- pristine TiN(100), reaction Ru(EtCp)(NC4H4) → C11H12NRu* + H* (by C-H scission, on the surface's metal atoms; Ru(EtCp)(NC4H4) = (ethylcyclopentadienyl)(pyrrolyl)ruthenium) at a full inhibitor layer of acetic acid (bound by AcOH → C2H3O2* + ½ H2; 5.6 per nm²), less one molecule per cell,, 1.78 nm² supercell: rev-vdW-DF2//r2SCAN+rVV10 (remark: not checked against measurements; other bonds change too) reaction energy to the adsorbed products, relative to the separated reactants 0.62 eV
- clean c-TaN(100), distorted, (2,4-dimethylpentadienyl)(ethylcyclopentadienyl)ruthenium adsorbed, 1.54 nm² supercell: transition-state theory on r2SCAN+rVV10 (remark: not checked against measurements; crowded by its periodic images; its electronic state is in doubt; the adsorbed molecule has a nearly broken bond; the ideal slab's distortion is peculiar to this cell) molecular desorption activation energy from the local Arrhenius slope at 250 °C 3.46 eV, log10 of the frequency factor for molecular desorption in s⁻¹ at 250 °C 20.2, log10[k_des,mol (s⁻¹)] at 150 °C -21.0, log10[k_des,mol (s⁻¹)] at 250 °C -13.1, log10[k_des,mol (s⁻¹)] at 350 °C -7.8, log10[k_des,mol (s⁻¹)] at 450 °C -4.0
- clean copper (111) surface, bis(ethylcyclopentadienyl)ruthenium adsorbed on a full inhibitor layer of thiophene (bound by thiophene → C4H3S* + ½ H2; 4.7 per nm²), less one molecule per cell,, 1.48 nm² supercell: transition-state theory on rev-vdW-DF2//r2SCAN+rVV10 (remark: not checked against measurements; with estimated vibrations) molecular desorption activation energy from the local Arrhenius slope at 250 °C 0.71 eV, log10[k_des,mol (s⁻¹)] at 150 °C 9.8, log10[k_des,mol (s⁻¹)] at 250 °C 11.4, log10[k_des,mol (s⁻¹)] at 350 °C 12.5
- (101)-oriented α-cristobalite SiO₂ capped with 4.9 NH₂ per nm² of surface, methoxo(methyl)bis(methylcyclopentadienyl)hafnium adsorbed, lateral cell area 1.63 nm², under 10 Pa of gas: transition-state theory on HSE06-D3(BJ)//r2SCAN+rVV10 (remark: not checked against measurements; the slab has a lower form; the surface is metastable, as it has a lower form) log₁₀ of the equilibrium fractional surface coverage of the undissociated molecule at 250 °C, reactions excluded -5.6
- pristine TiC(100), reaction C4H9S* → C4H8 + SH* at a full inhibitor layer of butanethiol (bound by BuSH → C4H9S* + H*; 2.5 per nm²), 1.21 nm² supercell: transition-state theory on optB88-vdW//r2SCAN+rVV10 (remark: r2SCAN+rVV10 missed its lab check on layers' densities and losses) forward activation energy from the Arrhenius equation at 250 °C 1.19 eV, log10 of the forward rate constant in s⁻¹ at 250 °C 3.1
- clean molybdenum (110) surface, reaction Si(NCO)4 → Si(NCO)3* + NCO* at a full inhibitor layer of butanethiol (bound by BuSH → C4H9S* + ½ H2; 5.9 per nm²), 1.54 nm² supercell: rev-vdW-DF2//r2SCAN+rVV10 (remark: not checked against measurements; the inhibitors move aside, over an unknown barrier; the top may be a constrained point on the way into the layer) ETS − E(separated reactants) 3.03 eV, transition-state destabilization by the inhibitor (positive if raised), inhibited minus uninhibited surface at their respective best sites 6.77 eV
- hydroxylated monoclinic ZrO2(-111), with 4.5 bridging OH per nm², reaction Ru(C6H6)(chd) → Ru(C6H6)* + chd (Ru(C6H6)(chd) = (benzene)(1,3-cyclohexadiene)ruthenium), 1.33 nm² cell: ωB97M-V//r2SCAN+rVV10 (remark: r2SCAN+rVV10 missed its lab check on barriers; a lower path may exist) reaction barrier from the adsorbed state 2.18 eV, ETS − E(separated reactants) 1.06 eV
- hydroxylated hexagonal La2O3(0001), with 10.0 OH per nm², reaction O-H* + HfCl4 → O-HfCl3* + HCl at a full inhibitor layer of butanethiol (bound by BuSH + OH* → C4H9S* + H2O; 5.8 per nm²), 1.20 nm² cell, gas at 10 Pa: transition-state theory on r2SCAN+rVV10 (remark: not checked against measurements; a higher saddle may lie on the way; from a constrained structure, not a true saddle; other bonds change too; the slab has a lower form; the surface has many forms, and lower ones may exist; with estimated vibrations) lg(r_net / s⁻¹) per site, competing pathways excluded, T = 150 °C -20.5, lg(r_net / s⁻¹) per site, competing pathways excluded, T = 250 °C -16.7, lg(r_net / s⁻¹) per site, competing pathways excluded, T = 350 °C -14.0
- bare W(110), HfCl4 adsorbed on a full inhibitor layer of benzoic acid (bound by PhCOOH → C7H5O2* + ½ H2; 2.0 per nm²), 1.48 nm² cell: optB88-vdW//r2SCAN+rVV10 (remark: not checked against measurements; the inhibitors move aside, over an unknown barrier) molecular adsorption energy (negative if bound) -0.92 eV
- clean ruthenium (0001) surface, bis(ethylcyclopentadienyl)ruthenium adsorbed on a full inhibitor layer of benzenethiol (bound by PhSH → C6H5S* + ½ H2; 1.9 per nm²), lateral cell area 1.57 nm², under 10 Pa of gas: transition-state theory on r2SCAN+rVV10 (remark: not checked against measurements; with estimated vibrations) log₁₀ of the equilibrium fractional surface coverage of the undissociated molecule at 250 °C, reactions excluded -7.4
- dimerized Si(100)-(2×1) surface saturated with one Cl atom per dimer atom, reaction Hf(NEtMe)4 → Hf(NEtMe)3* + NEtMe* (opening one of the surface's Si-Si bonds; Hf(NEtMe)4 = tetrakis(ethylmethylamido)hafnium), 1.18 nm² supercell: rev-vdW-DF2//r2SCAN+rVV10 (remark: r2SCAN+rVV10 missed its lab check on barriers; a higher saddle may lie on the way; a lower path may exist; an electron probably moves on adsorption; crowded by its periodic images) reaction barrier from the adsorbed state 3.14 eV
- amorphous Si₃N₄ film surface with NH₂ and NH site densities of 4.3 and 4.3 nm⁻², respectively, tris(methylcyclopentadienyl)yttrium adsorbed, lateral cell area 1.16 nm², under 10 Pa of gas: transition-state theory on ωB97M-V//r2SCAN+rVV10 (remark: not checked against measurements; one patch of a glass that a learned potential made; the reference surface relaxed to a lower form; the slab has a lower form) log₁₀ of the equilibrium fractional surface coverage of the undissociated molecule at 250 °C, reactions excluded -0.7
- adsorbate-free amorphous Al₂O₃, reaction Ru(EtCp)2 → Ru(EtCp)* + EtCp* (Ru(EtCp)2 = bis(ethylcyclopentadienyl)ruthenium) at a full inhibitor layer of aniline (bound by aniline → C6H6N* + H*; 2.7 per nm²), less one molecule per cell,, 1.11 nm² supercell: HSE06-D3(BJ)//r2SCAN+rVV10 (remark: not checked against measurements; an unconfirmed saddle; crowded by its periodic images; one patch of a glass that a learned potential made) reaction barrier from the adsorbed state 4.25 eV
- hydroxylated wz-ZnO(0001) slab with a bridging OH surface density of 5.6 nm⁻², reaction Hf(NMe2)4 → Hf(NMe2)3* + NMe2* (Hf(NMe2)4 = tetrakis(dimethylamido)hafnium) at a full inhibitor layer of (dimethylamino)trimethylsilane (bound by SiMe3(NMe2) + H* → SiC3H9* + C2H7N; 2.8 per nm²), 1.44 nm² supercell: rev-vdW-DF2//r2SCAN+rVV10 (remark: not checked against measurements; in the adsorbed product the ligand only bridges to the surface; the polar slab has an unscreened field) reaction energy to the adsorbed products, relative to the separated reactants 1.35 eV
- amorphous HfO2 with 6.7 OH per nm², reaction [C7H17NO2Si]H* + Hf(NMe2)4 → [C7H17NO2Si]Hf(NMe2)3* + HNMe2 (Hf(NMe2)4 = tetrakis(dimethylamido)hafnium) at a full inhibitor layer of (3-aminopropyl)triethoxysilane (bound by APTES + H* → SiC7H18NO2* + C2H6O; 1.7 per nm²), less one molecule per cell,, 1.19 nm² cell, gas at 10 Pa: transition-state theory on optB88-vdW//r2SCAN+rVV10 (remark: not checked against measurements; one patch of a glass that a learned potential made; the reference layer relaxed to a lower form; with estimated vibrations) lg(r_net / s⁻¹) per site, competing pathways excluded, T = 150 °C -7.1, lg(r_net / s⁻¹) per site, competing pathways excluded, T = 250 °C -6.0, lg(r_net / s⁻¹) per site, competing pathways excluded, T = 350 °C -5.9
- amorphous Si₂N₂O functionalized with NH₂ at 1.7/nm², OH at 3.4/nm² and NH at 3.4/nm², tricarbonyl(2,3-dimethylbutadiene)ruthenium adsorbed, 1.18 nm² supercell: r2SCAN+rVV10 (remark: one patch of a glass that a learned potential made; the slab has a lower form) shortest H–O distance between the molecule and the surface (H in the molecule, O in the surface) 2.36 Å, Q_Bader(adsorbate) -0.01 e